Computed values

ωB97M-V//ωB97X-D3(BJ) predicts that the gas-phase ion-pair formation e⁻ + ZrH(iPr)3 → Zr(iPr)3⁺ (rearranged) + H⁻ + e⁻ (remark: not checked against measurements) has a thermochemical threshold energy at 0 K of 7.31 eV.
CCSD(T)//ωB97X-D3(BJ) gives the CHF2CF2CF2 + H⁻ channel of DEA to gaseous CHF2CF2CHF2 (parent molecule: 1,1,2,2,3,3-hexafluoropropane) (remark: not checked against measurements) a thermochemical threshold energy at 0 K of 3.67 eV.
ωB97M-V//ωB97X-D3(BJ) predicts that the gas-phase dissociative ionization e⁻ + Mg(SiMe3)Cl → Mg(SiMe3) + Cl⁺ + 2 e⁻ (remark: not checked against measurements) has a thermochemical threshold energy at 0 K of 17.94 eV.
B2GP-PLYP-D3(BJ)//ωB97X-D3(BJ) gives the gas-phase dissociative electron attachment e⁻ + NbCl5(PMe3) → NbCl4(PMe3) + Cl⁻ (remark: not checked against measurements) a thermochemical threshold energy at 0 K of -0.40 eV.
B2GP-PLYP-D3(BJ)//ωB97X-D3(BJ) predicts that the gas-phase dissociative ionization e⁻ + S(OH)(OtBu) → S(OH) + OtBu⁺ (rearranged) + 2 e⁻ (remark: not checked against measurements) has a thermochemical threshold energy at 0 K of 8.60 eV.
r²SCAN-D4//ωB97X-D3(BJ) gives the gas-phase dissociative electron attachment e⁻ + P(SMe)3 → P(SMe)2 + SMe⁻ (remark: not checked against measurements) a thermochemical threshold energy at 0 K of 0.76 eV.
B2GP-PLYP-D3(BJ)//ωB97X-D3(BJ) predicts that the gas-phase dissociative ionization e⁻ + SnF(hmds) → Sn(hmds)⁺ + F + 2 e⁻ (hmds: bis(trimethylsilyl)amido) (remark: not checked against measurements) has a thermochemical threshold energy at 0 K of 10.89 eV.
ωB97M-V//ωB97X-D3(BJ) predicts that the gas-phase dissociative ionization e⁻ + LaCp2(SiH3) → LaCp2 + SiH3⁺ + 2 e⁻ (remark: not checked against measurements) has a thermochemical threshold energy at 0 K of 10.67 eV.
CCSD(T)//ωB97X-D3(BJ) predicts that the gas-phase dissociative electron attachment e⁻ + SnCl3(OSiH3) → SnCl3 + SiH3O⁻ (remark: not checked against measurements) has a thermochemical threshold energy at 0 K of 0.72 eV.
CCSD(T)//ωB97X-D3(BJ) gives the gas-phase dissociative electron attachment e⁻ + ReO2F3 → ReO2F2⁻ + F (remark: not checked against measurements; some of this molecule's thresholds have a large triples correction) a thermochemical threshold energy at 0 K of 1.38 eV.
PBE0-D3(BJ)//ωB97X-D3(BJ) gives the gas-phase ion-pair formation e⁻ + CoCp(NMe3) → Co(NMe3)⁺ + Cp⁻ + e⁻ (remark: not checked against measurements) a thermochemical threshold energy at 0 K of 7.40 eV.
CCSD(T)//ωB97X-D3(BJ) predicts that the gas-phase dissociative ionization e⁻ + Hnacnac → nacnac⁺ (rearranged) + H + 2 e⁻ (parent molecule: N,N'-dimethyl-2,4-pentanediimine (enamine), nacnac: the neutral radical of the N,N'-dimethyl-2,4-pentanediiminato ligand) has a thermochemical threshold energy at 0 K of 8.35 eV.